First-principles data

PdCoO2 delafossite, +4.5% shear deformation between [1-100] and [0001] / optB86b-vdW / density of states within about 0.2 eV of the Fermi level: 0.172 states/eV per atom / mean Fermi velocity: 5.010 10⁵ m/s
Ti2Co3NiSiGe3 [P1], +1% axial strain in the [100] direction / LDA / density of states within about 0.2 eV of the Fermi level: 0.792 states/eV per atom